Crystal; Symmetry; Case; Method; Lowest optical phonon at the zone centre (negative if imaginary) [cm⁻¹]
Hg2 S5 Zn3; R3m, #160; uniaxial strain ε = -1% along [11-20]; Stillinger-Weber (force field); 32.91